According to PBEsol ΔSCF, CsLaP2S6 (space group P21/c) has a Stokes shift of Ce³⁺ of 0.62 eV.
According to PBEsol ΔSCF, Ca3Ag2Cl8 (space group C2/m) has a Stokes shift of Ce³⁺ of 0.23 eV.
At the PBEsol ΔSCF level, Na2Ca3Cl8 (space group R-3m) shows a Stokes shift of Ce³⁺ of 0.20 eV.
According to PBEsol ΔSCF, Ba2CdB6O12 (space group R-3) has a Stokes shift of Ce³⁺ of 0.23 eV.
According to r2SCAN+U ΔSCF, LaOBr (space group P4/nmm) has a Stokes shift of Ce³⁺ of 0.30 eV.
According to PBEsol ΔSCF, BaGe4O9 (space group P321) has a Stokes shift of Ce³⁺ of 0.17 eV.
According to r2SCAN+U ΔSCF, Ba2MgO3 (space group C2/c) has a Stokes shift of Ce³⁺ of 0.69 eV.
At the r2SCAN+U ΔSCF level, Gd(OH)2Cl (space group P21/m) shows a Stokes shift of Ce³⁺ of 0.62 eV.